crystal  space group  case  theory  remark  result
TlCuPuBr6  C2/c  -  r2SCAN+U+rVV10  -  absolute value of the spin moment μ_S at the Pu site (SOC included) 3.94 μB
La5RuTe2  Pbam  -  r2SCAN+rVV10  -  5d-projected local density of states at the Fermi level per eV per lanthanum atom 0.75; 4f-projected local density of states at the Fermi level per eV per lanthanum atom 0.092; 4d-projected local density of states at the Fermi level per eV per ruthenium atom 0.24; 5s-projected local density of states at the Fermi level per eV per tellurium atom 0.005; 5p-projected local density of states at the Fermi level per eV per tellurium atom 0.065
MnPt5  C2/m  -  r2SCAN  metallic, and in good metals electrons carry most of the heat  bulk/shear modulus ratio 3.07; compressional wave velocity 4.25 km/s; shear wave velocity 2.02 km/s; average sound velocity 2.27 km/s; characteristic Debye temperature Θ 274 K; κ_L,min 0.75 W/mK
Y3Zn11  Immm  -  r2SCAN  -  E_form -0.38 eV atom⁻¹
YPd6Au2  P42/mnm  -  r2SCAN  -  optical reflectivity R at 450 nm 46 %; optical reflectivity R at 550 nm 53 %; optical reflectivity R at 633 nm 54 %; optical reflectivity R at 650 nm 54 %
CsTlI2Br6  P-1  -  r2SCAN+rVV10  -  energy above hull (E_hull) 45 meV/atom; energy of cohesion 2.15 eV atom⁻¹; D_calc 4.57 g cm⁻³; formation enthalpy with spin-orbit coupling -0.655 eV atom⁻¹
AcFe3(BO3)4  R32  -  r2SCAN+U  -  magnetization M 0.00 μB/atom
BaNp2F8  C2/m  Mössbauer signal from 237Np nuclei  r2SCAN  -  neptunium isomer shift referenced to NpAl2 37 mm/s